Computed values

* orthorhombic Au<sub>4</sub>K<sub>4</sub>Se<sub>7</sub>S in #44: DFT-r2SCAN hole effective mass (harmonic mean over directions) 1.702 m_e, KAuSe<sub>2</sub>–KAuS<sub>2</sub> mixing energy (P4/mbm endmembers as reference) 2.123 meV/atom